- Ga4AlSb2As3 (Cm, #8): rSCAN (remark: doubtful: it includes the strain energy of another functional's geometry) Ga4AlSb5–Ga4AlAs5 mixing energy (Imm2 endmembers as reference) 20.38 meV per atom